Calculated properties

## F6 K1 Nb1 (P42/mcm, no. 132)
r²SCAN results
calculated density: 3.05 g/cm³
energy relative to the most stable decomposition products: -36 meV atom⁻¹
atomization energy per atom: 4.97 eV atom⁻¹

## O4 Ta1 Ti1 (C2/m, no. 12)
r²SCAN+rVV10 results
calculated density: 7.24 g/cm³
energy relative to the most stable decomposition products: -12 meV atom⁻¹
atomization energy per atom: 7.30 eV atom⁻¹
N(EF): 0.23 per eV per atom